| compound | system | theory | remark | fragmentation energy at 0 K [eV] |
|---|---|---|---|---|
| gas-phase reaction PbI<sub>3</sub>⁻ → PbI<sub>2</sub>⁻ + I | - | ωB97M-V//ωB97X-D3(BJ) | not checked against measurements | 2.80 |
| loss of Cl⁺ from gas-phase TaFCl<sub>4</sub>⁺ leaving neutral TaFCl<sub>3</sub> | - | ωB97M-V//ωB97X-D3(BJ) | not checked against measurements | 6.24 |
| gas-phase dissociation InMe(PH3)⁺ → InMe + PH3⁺ | - | ωB97M-V//ωB97X-D3(BJ) | not checked against measurements | 3.11 |
| loss of O⁺ from gas-phase TaO(NH<sub>2</sub>)⁺ leaving neutral Ta(NH<sub>2</sub>) | - | ωB97M-V//ωB97X-D3(BJ) | not checked against measurements | 14.37 |
| the gas-phase dissociation IrCp(CO)(PF3)⁻ → IrCp(CO)⁻ + PF3 | - | ωB97M-V//ωB97X-D3(BJ) | not checked against measurements | 1.71 |
| the gas-phase dissociation SiF2(NH3)⁻ (in loosely held pieces) → SiF(NH3)⁻ (as loosely held pieces) + F | - | ωB97M-V//ωB97X-D3(BJ) | not checked against measurements; the ion is at best metastable; a dipole-bound anion wouldn't show in this basis | 6.15 |
| the gas-phase dissociation YO⁻ → Y + O⁻ | - | ωB97M-V//ωB97X-D3(BJ) | not checked against measurements; an atom's spin-orbit lowering may be too small | 6.76 |
| gas-phase dissociation Zn(O2CH)2⁺ (rearranged) → Zn(O2CH) + O2CH⁺ (rearranged) | - | ωB97M-V//ωB97X-D3(BJ) | not checked against measurements | 1.46 |
| gas-phase reaction SbOBr<sub>2</sub>⁻ → SbOBr⁻ + Br | - | ωB97M-V//ωB97X-D3(BJ) | not checked against measurements | 3.22 |
| gas-phase reaction MoO<sub>2</sub>ClI⁻ → MoO<sub>2</sub>I⁻ + Cl | - | ωB97M-V//ωB97X-D3(BJ) | not checked against measurements | 4.25 |
| the gas-phase dissociation MgCl(NCO)⁺ → Mg(NCO) + Cl⁺ | - | ωB97M-V//ωB97X-D3(BJ) | not checked against measurements | 7.29 |
| the gas-phase dissociation Al(iPr)Cl2⁺ → Al(iPr)Cl + Cl⁺ | - | ωB97M-V//ωB97X-D3(BJ) | not checked against measurements | 9.11 |
| loss of H⁺ from gas-phase NH<sub>3</sub>⁺ leaving neutral NH<sub>2</sub> | - | ωB97M-V//ωB97X-D3(BJ) | not checked against measurements | 7.87 |
| gas-phase dissociation SiCl3(NHMe)⁺ → SiCl3⁺ + NHMe | - | ωB97M-V//ωB97X-D3(BJ) | not checked against measurements | 3.08 |
| ZnBr⁺ + H dissociation pathway of isolated ZnHBr⁺ | - | ωB97M-V//ωB97X-D3(BJ) | not checked against measurements | 1.56 |
| gas-phase reaction HfF<sub>2</sub>⁻ → HfF⁻ + F | - | ωB97M-V//ωB97X-D3(BJ) | not checked against measurements | 7.51 |
| gas-phase reaction GeHF<sub>3</sub>⁻ → GeHF<sub>2</sub>⁻ + F | - | ωB97M-V//ωB97X-D3(BJ) | not checked against measurements | 3.40 |
| SnF<sub>2</sub>I⁻(g) → SnF<sub>2</sub>(g) + I⁻(g) | - | ωB97M-V//ωB97X-D3(BJ) | not checked against measurements | 1.54 |
| the gas-phase dissociation AsH(tBu)⁺ (rearranged) → As(tBu) + H⁺ | - | ωB97M-V//ωB97X-D3(BJ) | not checked against measurements | 8.75 |
| the gas-phase dissociation C2F3Cl⁻ → C2F3 + Cl⁻ | parent molecule: chlorotrifluoroethylene | ωB97M-V//ωB97X-D3(BJ) | not checked against measurements | 0.84 |
| gas-phase dissociation BCl(OiPr)⁻ (in loosely held pieces) → B(OiPr) + Cl⁻ | - | ωB97M-V//ωB97X-D3(BJ) | not checked against measurements | 0.77 |
| loss of Cl⁺ from gas-phase BCl<sub>2</sub>(NSi<sub>2</sub>H<sub>6</sub>)⁺ leaving neutral BCl(NSi<sub>2</sub>H<sub>6</sub>) | - | ωB97M-V//ωB97X-D3(BJ) | not checked against measurements | 8.47 |
| AsO<sub>2</sub>H⁻(g) → As(O)H(g) + O⁻(g) | - | ωB97M-V//ωB97X-D3(BJ) | not checked against measurements | 4.09 |
| gas-phase dissociation Sc(SiMe3)Cl2⁺ (rearranged) → Sc(SiMe3)Cl⁺ (rearranged) + Cl | - | ωB97M-V//ωB97X-D3(BJ) | not checked against measurements | 3.79 |